Simulation summary

When the Mg–Li complex (Mg_Zn–Li_i) in zinc oxide (defect charge +1, Cs point symmetry) is calculated with PBEsol at r2SCAN's lattice, the average distance between the defect Li atom and 3 neighboring O atoms is 1.925 Å and the average distance between the defect Mg atom and 4 neighboring O atoms is 1.981 Å.